First-principles data

Calculations on a neutral O vacancy in Tl3AsO4 (space group P63) (O-rich) with r2SCAN+rVV10 yield a formation enthalpy of 2.55 eV.

With r2SCAN+rVV10, we obtain for the (110) surface of Ag16Zn8FeSn7Te8S24 (space group Cm) a surface formation energy of 0.62 J/m².

Calculations on As$_{3}$SSc$_{4}$ (space group Cmmm, No. 65) with r²SCAN yield a shear modulus G of 66 GPa and a Young's modulus (Y) of 160 GPa.

With r²SCAN, we obtain for BaCs$_{2}$Nb$_{2}$O$_{7}$ (space group Fmm2, No. 42) an E$_{form}$ of -2.84 eV atom⁻¹.

Calculations on Cd$_{16}$Hg$_{15}$MnO$_{16}$Se$_{16}$ (space group P1, No. 1) with r²SCAN (remark: the magnetic order is undecided) yield a largest atom-resolved magnetic moment of 3.81 μB, a saturation magnetization of 0.04 T, a magnitude of the spin polarization at the Fermi level of 79 % and a FM stabilisation energy against the most favourable competing order of -1 meV per magnetic atom.

With r2SCAN+rVV10, we obtain for the ordered AgIn$_{0.5}$Al$_{0.5}$Se$_{2}$(211) surface (space group I$\bar{4}$, No. 82) a surface formation energy of 0.60 J/m².

With RPA on RPBE's orbitals, for r2SCAN+rVV10's lowest face, we obtain for MgN$_{2}$Ti (space group R$\bar{3}$m, No. 166) a γ$_{RPA}$ of 1.30 J/m².

With r2SCAN+rVV10, we obtain for LiTi5Te10 (space group P-1) a surface energy γ of the lowest-energy face in its most stable termination of 0.19 J/m² and a work function Φ for the most stable facet and termination of 4.98 eV.

Calculations on ordered Ga$_{0.5}$Al$_{0.5}$N (space group Pna2$_{1}$, No. 33) with r2SCAN+rVV10 (remark: no self-trapped carrier was found) yield a hole self-trapping energy of 0.00 eV.

With r²SCAN, we obtain for the Ba$_{8}$CrLa$_{15}$O$_{32}$(02$\bar{2}$1) surface (space group R$\bar{3}$m, No. 166) a surface formation energy of 0.94 J/m².

Calculations on Ga$_{7}$Gd$_{24}$O$_{48}$Sc (space group Cm, No. 8) with r²SCAN (remark: the magnetic order is undecided) yield a total magnetic moment per atom of 0.00 μB/atom.

Calculations on Ba$_{24}$NiO$_{40}$Sn$_{7}$ (space group I$\bar{4}$, No. 82) with r²SCAN (remark: the magnetic order is undecided) yield a largest atom-resolved magnetic moment of 1.90 μB, a saturation magnetization of 0.03 T, a magnitude of the spin polarization at the Fermi level of 90 % and a FM stabilisation energy against the most favourable competing order of 0.0 meV per magnetic atom.

With r²SCAN, we obtain for the MnN$_{3}$Nd$_{2}$(001) surface (space group Immm, No. 71) a work function Φ of 2.87 eV.

Calculations on O$_{4}$SnTi (space group Cmmm, No. 65) with r²SCAN yield a volume per atom of 11.2 Å^3/atom.

Calculations on Sr2FeO3 (space group Immm) with r²SCAN yield an E$_{form}$ of -2.50 eV atom⁻¹.

With r2SCAN+rVV10, we obtain for In$_{3}$Se$_{4}$ (space group R$\bar{3}$m, No. 166) a volume per atom of 28.7 Å^3/atom.